Computed values

- rhombohedral Y5N (R-3m): r²SCAN formation energy from the elements -0.58 eV atom⁻¹
- orthorhombic Sr2PdSn6 (Cmce): PBEsol formation energy from the elements -0.52 eV atom⁻¹
- tetragonal Ba2FeUO6 (I4/mmm): r2SCAN+U formation energy from the elements -3.09 eV atom⁻¹
- beta-V4As3: r²SCAN formation energy from the elements -0.64 eV atom⁻¹